First-principles data

## gamma-InSe (space group R3m), sheet, 1 layer
MACE-MPA-0+D3(BJ) (machine-learned potential) results
cleavage energy E_cl: 0.28 J/m2

## Al₃As₂Sb (space group I4̄m2, No. 119)
r²SCAN results
volume: 25.0 Å^3/atom

## MgZn3Si4O12 (space group C2)
PBE+D3(BJ) results
remark: doubtful: it includes the strain energy of another functional's geometry
excess enthalpy over a mechanical mixture of C2/c MgSiO₃ and C2/c ZnSiO₃: -86.27 meV per atom

## Ga₂BAsSb₂ (100) (space group Imm2, No. 44), 7.9 Å thick film
GGA-PBEsol results
electron affinity χ: 4.39 eV

## HgZn₇S₈ (space group Pm, No. 6)
GGA-PBE results
hole effective mass (harmonic mean over directions): 0.471 mₑ

## AgCuO₄ (110) (space group Imma, No. 74), 8.1 Å thick film
GGA-PBEsol results
mean nearest-neighbour distance: 1.827 Å
film thickness measured between the outermost atomic centers: 6.840 Å
minimum atomic pair distance r_min: 1.268 Å

## In (space group Im-3m), Hg substituting for In, 1 in 32
GGA-PBE results
unit-cell parameter a: 3.813 Å
average distance from the impurity site to the 8 nearest atoms: 3.249 Å
relative change in mean atomic volume: -0.360 %

## hexagonal cadmium sulfide (112̄0), 4.1 Å thick film
HSE06@PBE results
calculated minimum direct band gap: 3.290 eV
measured: bulk CdS (P63mc): band gap = 2.4 eV (bulk)

## ScBi₂AlO₆ (space group R3, No. 146)
LDA results
volume: 11.9 Å^3/atom

## TaSnS₄ (space group P2/m, No. 10), 2D sheet, 1 layer thick
PBE+D3(BJ) results
work function φ: 5.52 eV

## HfZrSi4 (space group Pmma), (100) surface, 3.7 Å film
vdW-DF-C09 results
work function φ: 4.14 eV

## Zr₂N (space group P4₂/mnm, No. 136), Se_N center, 1-in-8 replacement
GGA-PBE results
average DOS within approximately ±0.4 eV of the Fermi level: 0.484 states/eV per atom

## hafnium oxide (HfO₂) (space group P4₂/nmc, No. 137), (101)-oriented surface, 11.7 Å thick film
PET-OMAD-S (machine-learned potential) results
surface energy γ: 1.23 J/m2

## PtSTe (space group P3m1, No. 156)
LDA results
remark: doubtful: it includes the strain energy of another functional's geometry
E_f: -0.44 eV per atom

## PbSn₄Se₅ (100) (space group I4/mmm, No. 139), 8.6 Å thick film
GGA-PBE results
calculated E_gap: 0.83 eV

## Ga₂SeS (space group R3m, No. 160), Cl_S center (site 1 of 2), 1-in-8 replacement
PBEsol+D3 results
remark: doubtful: it includes the strain energy of another functional's geometry
substitution energy E_sub: 0.87 eV

## InAl₂GaO₆ (space group R3, No. 146)
GGA-PBEsol results
average electron effective mass: 0.29 mₑ

## Ta₂AsP (010) (space group Imm2, No. 44), 5.1 Å thick film
PBE+SOC results
work function φ: 4.50 eV

## Y₂Sc₂InN₅ (space group Cm, No. 8), neutral In_Sc center (site 2 of 2), 30-atom supercell, referenced to the pure elements
GGA-PBEsol results
ΔE_f: 4.36 eV

## YThN₂ (space group P4/mmm, No. 123)
r²SCAN results
average DOS within approximately ±0.4 eV of the Fermi level: 0.259 states/eV per atom
ω_max(Γ) of the simulation cell: 368.5 cm⁻¹
excess enthalpy over a mechanical mixture of Fm3̄m ThN and Fm3̄m YN: 24.85 meV per atom

## ScAg2 (space group I4/mmm)
PET-OMat-S (machine-learned potential) results
volume: 19.0 Å^3/atom

## CoCuAl (space group F-43m), (110) surface, 7.9 Å film
GGA-PBEsol results
remark: doubtful: it includes the strain energy of another functional's geometry
surface energy γ: 1.37 J/m2

## Zn2STe (space group P3m1)
HSE results
calculated E_gap: 1.29 eV
measured: ZnS0.5Te0.5 (alloy): band gap = 2.36 eV

## Ga₂AlAs₂Sb (112̄0) (space group P3m1, No. 156), 6.2 Å thick film
GGA-PBEsol results
electron affinity χ: 4.90 eV